DFT results

Crystal & Space group & Case & Method & Remark & Isotropic ⁶⁹Ga hyperfine coupling a [MHz] & Axial ⁶⁹Ga hyperfine coupling b (A∥ = a + 2b) [MHz] \\
\hline
β-gallium oxide & - & Si incorporated on the Ga sublattice complexed with Mg incorporated on the Ga sublattice (Si_Ga–Mg_Ga), charge +1, spin 1/2, on the Ga site with 4 O at a mean 1.84 Å and the Ga site with 6 O at a mean 2.00 Å, about C1 symmetry, nucleus: Ga with 4 O at 1.83 to 1.87 Å, 4.36 Å from the atom with the most spin & PBEsol on HSE06 geometries & the isotropic part lacks core polarization & -7.55 & 1.21 \\
hexagonal gallium nitride & - & P incorporated on the N sublattice complexed with F incorporated on the N sublattice (P_N–F_N), charge +1, spin 1/2, about C1 symmetry, nucleus: Ga with 3 N at 1.94 Å and 1 P at 2.25 Å, 3.6 Å from the atom with the most spin & DD-PBE0 on HSE06 geometries & this charge is never the stable one; the isotropic part lacks core polarization & 43.2 & 2.71 \\
α-quartz silica & - & Ga incorporated on the Si sublattice complexed with Ga incorporated on the Si sublattice (Ga_Si–Ga_Si), charge -1, spin 1/2, about C1 symmetry, nucleus: Ga with 4 O at 1.78 to 1.90 Å, part of the defect, 1.9 Å from the atom with the most spin & r2SCAN on HSE06 geometries & the isotropic part lacks core polarization; in a test radical the isotropic part was over 25% off the all-electron value & -87.2 & 1.87 \\
zinc-blende GaAs & F-43m & interstitial Ti, charge +1, spin 3/2, about Td symmetry, nucleus: Ga with 4 As at 2.45 to 2.46 Å, 4.71 Å from the atom with the most spin, mean of 12 alike & HSE06 & the isotropic part lacks core polarization & 7.85 & 0.33 \\
tetragonal rutile tin dioxide & - & Ga incorporated on the Sn sublattice complexed with Ga incorporated on the Sn sublattice (Ga_Sn–Ga_Sn), charge -1, spin 1/2, about Cs symmetry, nucleus: Ga with 6 O at 1.94 to 2.17 Å, part of the defect, 2.17 Å from the atom with the most spin & DD-PBE0 on HSE06 geometries & the isotropic part lacks core polarization & -35.4 & -0.58 \\
magnesium oxide (MgO) & No. 225 & Ga incorporated on the Mg sublattice (Ga_Mg), charge 0, spin 1/2, about Oh symmetry, nucleus: Ga with 6 O at 2.16 to 2.19 Å, part of the defect and with the most spin & HSE06 & this charge is never the stable one; the isotropic part lacks core polarization & 8206 & 0.00 \\
monoclinic zirconia & - & F interstitial complexed with Ga incorporated on the Zr sublattice (F_i–Ga_Zr), charge -1, spin 1/2, about C1 symmetry, nucleus: Ga with 4 O at 1.90 to 1.97 Å, part of the defect, 3.56 Å from the atom with the most spin & HSE06 & this charge is never the stable one; the isotropic part lacks core polarization & -0.72 & 0.29 \\